compound; space group; theory; result
SrAcGaO4; I4mm; PBEsol; m_e* 0.54 m₀
PbZn3STe3; R3m; r2SCAN+SOC; atomic volume 30 Å3/atom